DFT results

## gas-phase ligand exchange CuI + Al(N(CH3)2)3 → Cu(N(CH3)2) + Al(N(CH3)2)2I
PBE0-D3(BJ)//ωB97X-D3(BJ) results
remark: not checked against measurements
298 K reaction enthalpy: 116.6 kJ mol⁻¹